DFT results

HSE06 gives C₂₂H₂₂MnN₈O₆S₂ in No. 2 a computed energy band gap of 2.76 eV. r2SCAN+rVV10 predicts that CuBi₂F₁₂ in No. 2 has a me* at 5° from b of 1.8 m₀, an electron effective mass at 10° from the normal to the bc plane of 3.9 m₀ and an electron effective mass along a direction 2° from the reciprocal axis c* of 32 m₀. r2SCAN predicts that NpAg₂Y₂S₆ in No. 12 has a largest sphere-integrated spin magnetic moment of 2.94 μ_B. r2SCAN+rVV10 gives Y5Cu2Te2 in Cmce a plasma energy ħω_p of 1.44 eV, an RMS Fermi velocity of 1.76 ×10⁵ m/s, a ρ0 × λ of 45.3 ×10⁻¹⁶ Ω m², a minimum unscreened plasma frequency of 1.04 eV, a largest principal plasma frequency of 1.70 eV and a best-axis ρλ of 33.1 ×10⁻¹⁶ Ω m². r2SCAN shifted to the HSE06 gap predicts that Li₈P₂Se in No. 71 has a long-wavelength refractive index of 2.44, a high-frequency dielectric constant of 5.97, an optical constant n at 589 nm of 2.62, a static electronic birefringence of 0.068, a birefringence value (Δn) at λ = 589 nm of 0.101 and a direct absorption edge (α = 1 μm⁻¹) of 2.94 eV. r2SCAN gives Nb2VW8 in C2/m a shear modulus of 123 GPa, a modulus of elasticity of 323 GPa, a Poisson's ratio σ of 0.31, a density of 16.1 g/cc, a bulk modulus of 279 GPa and a Ranganathan–Ostoja-Starzewski anisotropy index of 0.13. r2SCAN gives Sc3NiCu2Zn3 in P-62m a real part of the dielectric constant at a wavelength of 633 nm of -0.49 and an absorptive part ε2 of the complex permittivity for 633 nm light of 19. r2SCAN+rVV10 predicts that Am₂Cs₃Cl₈ in No. 2 has an electronic density of states at the Fermi level N(EF) of 0.57 per eV per atom. r2SCAN gives AgRhLa₃ in No. 2 an electron occupation of the 4d subshell per silver atom of 9.7 and a DOS-weighted average of E − EF over occupied Ag 4d states of -4.92 eV. r2SCAN gives Zn₄RbSbO₇ in No. 186 a minimum Zn–O interatomic distance of 1.91 Å, a minimum Sb–O interatomic distance of 2.01 Å and a minimum Rb–O interatomic distance of 3.06 Å. r2SCAN predicts that Al₃Au₂NiZr₂Hf in No. 38 has a mean Hf Bader volume of 14.4 Å^3, a mean Zr Bader volume of 14.4 Å^3, a mean Ni Bader volume of 24.9 Å^3, a mean Au Bader volume of 29.7 Å^3 and a mean Al Bader volume of 10.0 Å^3. r2SCAN predicts that TaRu₂Ge in No. 139 has a bare Drude plasma energy of 4.35 eV, a minimum unscreened ħω_p over polarizations of 2.16 eV, a lowest-energy plasmon of 22.37 eV, a total solar absorptance of an opaque surface of 47 %, a fraction of daylight transmitted by a 10-nm-thick film of 17 % and a hyperbolic window width of 0.69 eV. r2SCAN gives SnGa₅Mg₅ in No. 187 a bulk resistivity times mean free path along the axis where the product is largest of 23.2 ×10⁻¹⁶ Ω m². r2SCAN+rVV10 gives Ag₃TeSe₂ in No. 11 an electronic density of states at the Fermi level N(EF) of 0.36 per eV per atom. r2SCAN gives YCo2Al10 in Cmcm an electronic density of states at the Fermi level N(EF) of 0.32 per eV per atom. r2SCAN predicts that CrCuSrSe₃ in No. 11 has a shear modulus of 30.9 GPa, a modulus of elasticity of 78.3 GPa, a Poisson's ratio σ of 0.27, a density of 5.57 g/cc, a bulk modulus of 53.5 GPa and a Ranganathan–Ostoja-Starzewski anisotropy index of 1.2. r2SCAN+rVV10 gives ordered K₁.₅Li₀.₅PaSe₃ in No. 12 a V/N of 29.2 Å³ per atom. r2SCAN gives Ga₅InSr₃Ba₂ in No. 187 an avg. Bader charge (Ba) of 1.05 e, an avg. Bader charge (Sr) of 1.26 e, an avg. Bader charge (In) of -2.20 e and an avg. Bader charge (Ga) of -0.74 e. r2SCAN predicts that BiAgMg₂ in No. 123 has an absorptive part of the interband relative permittivity at 0.5 eV of 39, an absorptive part of the interband relative permittivity at 0.75 eV of 28, an absorptive part of the interband relative permittivity at 1 eV of 26, an absorptive part of the interband relative permittivity at 1.25 eV of 29, an absorptive part of the interband relative permittivity at 1.5 eV of 25 and an absorptive part of the interband relative permittivity at 2 eV of 20. r2SCAN+U predicts that VZrO₄ in No. 88 has an energy separation between the spin-up and spin-down valence band maxima of 2.12 eV and a spin splitting between the conduction band edges of 0.82 eV. r2SCAN+rVV10 gives In₂CaSb in No. 119 a DOS at EF with SOC of 0.37 per eV per atom. HSE06 gives Al₆Mg₂CaO₁₂ in No. 174 a computed energy band gap of 5.13 eV. r2SCAN predicts that Ga₂CuHf in No. 63 has a mean imaginary dielectric constant ε₂ due to interband transitions at wavelengths of 800 to 2500 nm of 32. r2SCAN+rVV10 gives ordered Mg₀.₅Hg₀.₅Se in No. 8 a minimum Hg–Se interatomic distance of 2.52 Å and a minimum Mg–Se interatomic distance of 2.59 Å.